DFT results

hydroxyl-covered (-111) face of monoclinic-phase HfO2 with 2.3 singly coordinated and 2.3 bridging OH species per nm², MoO2Cl2 adsorbed on a full inhibitor layer of aniline (bound by aniline + OH* → C6H6N* + H2O; 4.6 per nm²), 1.31 nm² supercell / HSE06-D3(BJ)//r²SCAN+rVV10 (remark: not checked against measurements) / molecular adsorption energy, E(surface + molecule) − E(surface) − E(molecule): -0.41 eV
(111)-oriented TiN terminated by a full monolayer of fluorine instead of the next plane of nitrogen, reaction F* + HfCp(NMe2)3 → NMe2* + Hf(C5H5)F(NMe2)2 (HfCp(NMe2)3 = (cyclopentadienyl)tris(dimethylamido)hafnium), 0.93 nm² supercell / r²SCAN+rVV10 (remark: a structure isn't fully relaxed; crowded by its periodic images) / d_TS(Hf–F) of the bond formed in the reaction: 2.24 angstrom / d_TS(N–Ti) of the bond formed in the reaction: 2.17 angstrom / d_TS(Hf–N) of the bond cleaved in the reaction: 3.09 angstrom / F-Ti interatomic distance at the TS geometry (min. of 3 bonds broken in the reaction): 2.16 angstrom / longest fluorine–titanium distance in the transition state among the 3 such bonds broken in the reaction: 3.13 angstrom / lower limit on the imaginary-mode wavenumber at the TS: 75 cm-1
amorphous SiO2 with 4.1 OH per 100 Å² of surface, reaction O-[C3H9Si]* + Y(MeCp)3 → O-Y(MeCp)2* + [C3H9Si]MeCp (Y(MeCp)3 = tris(methylcyclopentadienyl)yttrium) at a full inhibitor layer of (dimethylamino)trimethylsilane (bound by SiMe3(NMe2) + H* → SiC3H9* + C2H7N; 2.8 per nm²), 1.45 nm² supercell / HSE06-D3(BJ)//r²SCAN+rVV10 (remark: not checked against measurements; a higher saddle may lie on the way; one patch of a glass that a learned potential made; the slab has a lower form) / E_TS relative to the separated reactants: 3.04 eV / energy barrier with respect to the adsorbed state: 3.85 eV